First-principles data

Hole carriers in Zn3BeSe4 (P-43m) was studied in r2SCAN with spin–orbit coupling, where its thermoelectric power (TEP) at 600 K with doping of 1e+18 per cubic centimetre equals 625 μV K⁻¹, its thermoelectric power (TEP) at 600 K with doping of 1e+19 per cubic centimetre equals 428 μV K⁻¹, its thermoelectric power (TEP) at 600 K with doping of 1e+20 per cubic centimetre equals 238 μV K⁻¹ and its thermoelectric power (TEP) at 600 K with doping of 1e+21 per cubic centimetre equals 98 μV K⁻¹.
Within r2SCAN with spin–orbit coupling, hole carriers in kappa-AlF3 is found to have a thermoelectric power (TEP) at 600 K with doping of 1e+18 per cubic centimetre of 818 μV K⁻¹, a thermoelectric power (TEP) at 600 K with doping of 1e+19 per cubic centimetre of 620 μV K⁻¹, a thermoelectric power (TEP) at 600 K with doping of 1e+20 per cubic centimetre of 421 μV K⁻¹ and a thermoelectric power (TEP) at 600 K with doping of 1e+21 per cubic centimetre of 224 μV K⁻¹.
Hole carriers in Ag3TaS4 (P-43m) was studied in HSE06 with spin–orbit coupling, where its thermoelectric power (TEP) at 600 K with doping of 1e+18 per cubic centimetre equals 685 μV K⁻¹, its thermoelectric power (TEP) at 600 K with doping of 1e+19 per cubic centimetre equals 487 μV K⁻¹, its thermoelectric power (TEP) at 600 K with doping of 1e+20 per cubic centimetre equals 295 μV K⁻¹ and its thermoelectric power (TEP) at 600 K with doping of 1e+21 per cubic centimetre equals 124 μV K⁻¹.
Within r2SCAN with spin–orbit coupling, hole carriers in LuBi3O6 (R-3) is found to have a thermoelectric power (TEP) at 600 K with doping of 1e+18 per cubic centimetre of 738 μV K⁻¹, a thermoelectric power (TEP) at 600 K with doping of 1e+19 per cubic centimetre of 540 μV K⁻¹, a thermoelectric power (TEP) at 600 K with doping of 1e+20 per cubic centimetre of 342 μV K⁻¹ and a thermoelectric power (TEP) at 600 K with doping of 1e+21 per cubic centimetre of 147 μV K⁻¹.
Within r2SCAN with spin–orbit coupling, electrons in chalcopyrite AgGaSe2 (I-42d) is found to have a thermoelectric power (TEP) at 600 K with doping of 1e+18 per cubic centimetre of -298 μV K⁻¹, a thermoelectric power (TEP) at 600 K with doping of 1e+19 per cubic centimetre of -129 μV K⁻¹ and a thermoelectric power (TEP) at 600 K with doping of 1e+20 per cubic centimetre of -42 μV K⁻¹.
Free carriers (electrons) in chalcopyrite MgSiP2 (I-42d) was studied in HSE06 with spin–orbit coupling, where its thermoelectric power (TEP) at 600 K with doping of 1e+18 per cubic centimetre equals -448 μV K⁻¹, its thermoelectric power (TEP) at 600 K with doping of 1e+19 per cubic centimetre equals -255 μV K⁻¹ and its thermoelectric power (TEP) at 600 K with doping of 1e+20 per cubic centimetre equals -101 μV K⁻¹.
Free carriers (electrons) in Mg2SnF6 (P-31m) was studied in r2SCAN with spin–orbit coupling, where its thermoelectric power (TEP) at 600 K with doping of 1e+18 per cubic centimetre equals -678 μV K⁻¹, its thermoelectric power (TEP) at 600 K with doping of 1e+19 per cubic centimetre equals -480 μV K⁻¹, its thermoelectric power (TEP) at 600 K with doping of 1e+20 per cubic centimetre equals -291 μV K⁻¹ and its thermoelectric power (TEP) at 600 K with doping of 1e+21 per cubic centimetre equals -128 μV K⁻¹.
Electrons in CuBSe2 (C2/m) was studied in r2SCAN with spin–orbit coupling (remark: The undoped crystal's own electrons and holes change the coefficient by 10 μV/K or more up to 10²¹ per cm³ at 300 K, up to 10²¹ at 600 K and up to 10²¹ at 900 K, and the second set's often at heavier doping and lower temperature too. Those values, of which some even have their sign reversed, hang on the overlap, and on giving electrons and holes the same relaxation time. r2SCAN can close a real gap), where its thermoelectric power (TEP) at 600 K with doping of 1e+18 per cubic centimetre equals 15 μV K⁻¹, its thermoelectric power (TEP) at 600 K with doping of 1e+19 per cubic centimetre equals 15 μV K⁻¹, its thermoelectric power (TEP) at 600 K with doping of 1e+20 per cubic centimetre equals 13 μV K⁻¹ and its thermoelectric power (TEP) at 600 K with doping of 1e+21 per cubic centimetre equals -13 μV K⁻¹.
Within r2SCAN with spin–orbit coupling, free carriers (electrons) in α-WC (remark: The undoped crystal's own electrons and holes change the coefficient by 10 μV/K or more up to 10²¹ per cm³ at 300 K, up to 10²¹ at 600 K and up to 10²¹ at 900 K, and the second set's often at heavier doping and lower temperature too. Those values, of which some even have their sign reversed, hang on the overlap, and on giving electrons and holes the same relaxation time. r2SCAN can close a real gap. HSE06 gives these bands no gap) is found to have a thermoelectric power (TEP) at 600 K with doping of 1e+18 per cubic centimetre of 22 μV K⁻¹, a thermoelectric power (TEP) at 600 K with doping of 1e+19 per cubic centimetre of 22 μV K⁻¹, a thermoelectric power (TEP) at 600 K with doping of 1e+20 per cubic centimetre of 21 μV K⁻¹ and a thermoelectric power (TEP) at 600 K with doping of 1e+21 per cubic centimetre of 15 μV K⁻¹.
Within r2SCAN with spin–orbit coupling, holes in ZnGeSe2 (P3m1) is found to have a thermoelectric power (TEP) at 600 K with doping of 1e+18 per cubic centimetre of 630 μV K⁻¹, a thermoelectric power (TEP) at 600 K with doping of 1e+19 per cubic centimetre of 433 μV K⁻¹, a thermoelectric power (TEP) at 600 K with doping of 1e+20 per cubic centimetre of 242 μV K⁻¹ and a thermoelectric power (TEP) at 600 K with doping of 1e+21 per cubic centimetre of 88 μV K⁻¹.
Hole carriers in K2NiF4-type Sr2TiO4 was studied in r2SCAN with spin–orbit coupling, where its thermoelectric power (TEP) at 600 K with doping of 1e+18 per cubic centimetre equals 788 μV K⁻¹, its thermoelectric power (TEP) at 600 K with doping of 1e+19 per cubic centimetre equals 589 μV K⁻¹, its thermoelectric power (TEP) at 600 K with doping of 1e+20 per cubic centimetre equals 393 μV K⁻¹ and its thermoelectric power (TEP) at 600 K with doping of 1e+21 per cubic centimetre equals 210 μV K⁻¹.
Free carriers (electrons) in BiInO3 (Pcca) was studied in HSE06 with spin–orbit coupling, where its thermoelectric power (TEP) at 600 K with doping of 1e+18 per cubic centimetre equals -449 μV K⁻¹, its thermoelectric power (TEP) at 600 K with doping of 1e+19 per cubic centimetre equals -256 μV K⁻¹ and its thermoelectric power (TEP) at 600 K with doping of 1e+20 per cubic centimetre equals -95 μV K⁻¹.